Computed values

Si(100)-(2×1), with one H on each dimer atom, etch step (*Si)2(*SiH)SnF + HF(g) + H2O(g) → (*Si)2SnF2 + *SiH2 + H2O(g) (HF breaking the Sn-Si dimer bond, with H2O as the proton's relay; Sn in place of the reacting Si atom), 1.18 nm² cell by rev-vdW-DF2//r2SCAN+rVV10 (remark: r2SCAN+rVV10 missed its lab check on barriers) → E(TS) − E(adsorbed reactants) 1.27 eV, transition-state energy relative to the separated reactants 0.25 eV, energy barrier for the back reaction from the adsorbed product complex 1.12 eV
α-cristobalite SiO2(101) with 4.9 Q3 silanols (single Si-OH) per nm², reaction O-SiMe3* + NH3 → O-H* + SiMe3(NH2) (inhibitor's displacement; following O-H* + SiMe3(NMe2) → O-SiMe3* + HNMe2; the grafted Si is bonded to one O of the surface), 1.63 nm² cell by rev-vdW-DF2//r2SCAN+rVV10 (remark: not checked against measurements; a higher saddle may lie on the way) → surface reaction barrier from the adsorbed reactant, E_act 1.67 eV, transition-state energy relative to the separated reactants 0.99 eV, reverse barrier height with respect to the products in their adsorbed state 0.80 eV, overall kinetic barrier for reaction and desorption (largest cumulative climb between any state and a later one) 1.69 eV